{"compound": "LaY2Pd2", "space_group": "P4/mbm", "method": "r2SCAN meta-GGA", "Pd-site Vzz [×10²¹ V/m²]": -6.85, "asymmetry parameter η of the Pd EFG tensor": 0.86, "Pd quadrupolar coupling constant CQ (absolute value) [MHz]": 109, "max. NQR freq. (Pd) [MHz]": 29.6}
{"compound": "C4H7NO6P2S2", "space_group": "P-1", "method": "r²SCAN+rVV10", "N-site Vzz [×10²¹ V/m²]": 3.53, "asymmetry parameter η of the N EFG tensor": 0.51, "N quadrupolar coupling constant CQ (absolute value) [MHz]": 1.74, "max. NQR freq. (N) [MHz]": 1.53}